Calculated properties

r2SCAN+rVV10 gives the band of the antisymmetric C-H stretch of CH3 bonded to C (2 modes per cell) at the reacting site after the step Si-H* + Ru(EtCp)(dmpd) → Si-Ru(EtCp)* + Hdmpd (dmpd = 2,4-dimethylpentadienyl) on Si(100)-(2×1):H with one H bonded to each Si of every dimer (1.2 nm² per periodic cell) (remark: the product may have lower forms) a mean length of the stretching bonds of 1.093 Å and a Cartesian force constant between the bond's two atoms (along the bond) of 29.8 eV/Å². r2SCAN on HSE06 geometries gives the F–H complex (F_O–Hᵢ) in ferroelectric orthorhombic HfO₂ (charge -1, spin 1/2, on the O site with 3 Hf at a mean 2.10 Å, about C1 symmetry, nucleus: H with 3 Hf at 1.98 to 2.19 Å, 1 F at 2.09 Å and 1 O at 2.22 Å, part of the defect, 1.98 Å from the atom with the most spin) (remark: this charge is never the stable one; the electron may be partly the host's own) an isotropic ¹H hyperfine coupling a of -19.8 MHz, an axial ¹H hyperfine coupling b (A∥ = a + 2b) of 5.73 MHz and a net spin on the atom (in its Voronoi cell) of 0.082 electrons.